First-principles data

BaSnS3 in C2/m by mBJ => computed band gap 2.68 eV
LiCaAs in Pnma by HSE06 => computed smallest direct gap 1.836 eV
BaMgAu2Zn, (100) slab, about 9 Å thick, with Ag for the outermost Au by r²SCAN => density of states within about 0.2 eV of the Fermi level 0.502 states/eV per atom
Zn3CoTe4O12 in P-1 by r2SCAN+rVV10 => magnetic moment 0.15 μB per atom